DFT results

Compound & Space group & Functional & First-stage gravimetric Mg uptake capacity [%] \\
\hline
Sc3SnO & Pm-3m & r2SCAN meta-GGA & 2.6 \\
cubic perovskite BaPuO$_{3}$ & - & r2SCAN meta-GGA & 1.4 \\
tetragonal Zr$_{6}$ZnTl & P4/mmm, tetragonal & r2SCAN meta-GGA & 5.9 \\
orthorhombic Hf$_{4}$C$_{3}$O & Cmmm, orthorhombic & r2SCAN meta-GGA & 1.3 \\
tetragonal Ga$_{2}$SbAs & I$\bar{4}$2d, tetragonal & r²SCAN+rVV10 & 10.8 \\
DyCu2Al5 & Immm & r2SCAN meta-GGA & 2.3 \\
orthorhombic MgGa$_{2}$SnN$_{4}$ & Pmn2$_{1}$, orthorhombic & r²SCAN+rVV10 & 14.4 \\
orthorhombic MgCuGa & Amm2, orthorhombic & r2SCAN meta-GGA & 15.4 \\
Er6Al2Ge7 & C2/m & r2SCAN meta-GGA & 4.7 \\